Simulation summary

Within the study of adsorption in HSE06+D4 (starting from r2SCAN's structures), the (021) facet of Y3Ni3Cu [Cmcm, No. 63] is found to have an adsorption energy of O by HSE06+D4 of -2.45 eV, an adsorption energy of N by HSE06+D4 of -2.06 eV and an adsorption energy of N less that of O by HSE06+D4 of 0.39 eV.
MnNb3Se6 [P6322, No. 182] was studied in r2SCAN+rVV10, where its energy of formation equals -1.06 eV/atom.
Within r²SCAN, the (0001) facet of hcp Dy (remark: on (0001)) is found to have an energy of CH4's fragments side by side in r2SCAN of -1.29 eV.
The (100) facet of LiCuAl2Te4 [I-4, No. 82] was studied in the study of adsorption in HSE06 (starting from r2SCAN's structures), where its adsorption energy of CO by HSE06 equals -0.48 eV.
Within r²SCAN, RhAs2 [P21/c, No. 14] is found to have an energy of formation of -0.57 eV/atom.
Within PBEsol, NbSi [Cmcm, No. 63] is found to have a volume of 15.1 Å³/atom.
Within r²SCAN, the (001) surface of CaSe2O5 [Pbca] is found to have an ionization energy of 6.63 eV.
h-ZrRuAs was studied in r2SCAN+rVV10, where its net moment equals 0.00 μB/atom.
The (301) surface of Sr2CuTeO6 [I4/m] was studied in r²SCAN, where its surface energy equals 1.21 J/m2.
Th5Tc3 [P63/mcm, No. 193] was studied in r2SCAN+rVV10, where its density equals 12.16 g/cm³, its energy above competing phases equals 5 meV/atom, its cohesive energy equals 6.62 eV/atom and its states at Fermi level equals 0.88 per eV per atom.
Within r²SCAN, the (001) facet of scheelite-type PbMoO4 is found to have a surface energy of 0.32 J/m2.
Within r2SCAN+rVV10, the (001) surface of Y6GeS4 [Cmcm] is found to have a surface energy of 1.25 J/m2.
Within G₀W₀@HSE06 with spin-orbit coupling, Al2SiTe [I-42d, No. 122] (start: HSE06) is found to have a margin of the class by G0W0 of 1.90 eV and an inversion energy by G0W0 (negative if inverted) of 1.90 eV.
Within r2SCAN+rVV10, Ag2TeBr6 [P21/c, No. 14] is found to have an energy of formation of -0.40 eV/atom.
SnTe [Pnma] was studied in optB86b-vdW, where its energy of formation equals -0.27 eV/atom. As measured, SnTe (Fm-3m) has a formation enthalpy of -60.7 kJ/mol, or -0.315 eV/atom (298 K).
Within r2SCAN+rVV10, the (010) surface of LaGeBi [Cmcm] is found to have a surface energy of 0.92 J/m2.
Within HSE06, ScInTe3 [Cmc21, No. 36] is found to have a theoretical band gap of 1.30 eV.
Within r2SCAN+U+rVV10, GaCrO3 [P21/m, No. 11] is found to have a shear modulus of 67 GPa and a Young's modulus of 175 GPa.
LiLaBi2 [P4/nmm] was studied in r²SCAN, where its density equals 8.13 g/cm³, its energy above competing phases equals -17 meV/atom, its cohesive energy equals 3.42 eV/atom and its states at Fermi level equals 0.28 per eV per atom.
Within r²SCAN, the (101) facet of NdPtSi [I41md, No. 109] is found to have a surface energy of 1.41 J/m2.
TiMoS3 [P21/m, No. 11] was studied in r²SCAN, where its volume equals 17.0 Å³/atom.
Within the study of a defect (r2SCAN+rVV10, against HSE06's band edges, with one trapped carrier's self-interaction removed), Ag on Zn's site in Zn3TeSe2 [Cc] is found to have a defect's formation energy in mid-gap, under the growth that favours it of 0.49 eV and a defect's formation energy in mid-gap on its cheapest site, under the growth that favours it of 0.41 eV.
Within r2SCAN+rVV10, ScZr3 [Pm-3m] is found to have an elongation of the equilibrium shape of 1, a flatness of the equilibrium shape of 1, a mean surface energy of the equilibrium shape of 1.716 J/m², a formation energy of a 5 nm particle of 0.371 eV per atom and a sphericity of the equilibrium shape of 0.97.
Within the study of doping limits (r2SCAN, against HSE06's band edges), Nd2HgO4 [C2/m, No. 12] is found to have a n-type doping limit below the conduction-band bottom of 0.78 eV and a p-type doping limit above the valence-band top of 1.00 eV.
Within r²SCAN, the (021) facet of NaPbBi2 [Cmm2, No. 35] is found to have a surface energy of 0.28 J/m2.
CuAuInGaSe4 [I-4, No. 82] was studied in HSE06+D3, where its theoretical least direct gap equals 0.69 eV, its theoretical band gap with spin-orbit coupling equals 0.64 eV, its density equals 6.68 g/cm³ and its energy above competing phases equals 42 meV/atom.
Within r²SCAN, the (100) surface of Hf3ZrO [Cm] is found to have an adsorption energy of whole NH3 in r2SCAN of -1.11 eV.
Within r2SCAN, for its lowest face, MnPt5Ge [P4/mmm, No. 123] is found to have a surface energy of 1.50 J/m² and a work function of 5.07 eV.
θ-Al2O3 [C2/m, No. 12] (element: Al) was studied in GIPAW in r2SCAN-L, on the structure from r2SCAN, where its mean shift of ²⁷Al equals 46 ppm and its largest span of ²⁷Al's shielding equals 16 ppm.
Within r²SCAN, the (201) facet of Y2In3 [P4/mbm, No. 127] is found to have a surface energy of 0.91 J/m2.
ZrV2C [Cmmm, No. 65] was studied in r2SCAN+rVV10, where its energy of formation equals -0.38 eV/atom.
Within r²SCAN, Y3Rh2Au3 [P-62m, No. 189] is found to have a density of 10.68 g/cm³, an energy above competing phases of -2 meV/atom, a cohesive energy of 5.07 eV/atom and a states at Fermi level of 0.45 per eV per atom.